V_O–S complex near the a-SiO2/a-InGaZnO4 interface, model 2 (depth in a-InGaZnO4 = 1.2 Å, relative to interface 1) was studied in HSE06 (remark: one site in one model; the defect moves or rebonds away from this site; a nearby site is lower; a lower structure may be missing; includes a wider rearrangement of the stack; not checked against measurements), where its binding energy Eb referenced to an isolated S atom, positive for a bound state, for the Fermi level at the conduction band minimum of amorphous InGaZnO4 equals 4.50 eV.
missing O atom with S added, near the boundary of amorphous Al2O3 on amorphous InGaZnO4 (depth in a-InGaZnO4 = 0.2 Å, relative to interface 1) was studied in r2SCAN (remark: one site in one model; a lower structure may be missing; not checked against measurements), where its sulfur binding energy (positive when bound, relative to the free atom) for a charge-conserving reaction at q = +2 equals 2.40 eV and its binding energy Eb referenced to an isolated S atom, positive for a bound state, for the Fermi level at the conduction band minimum of amorphous InGaZnO4 equals 2.83 eV.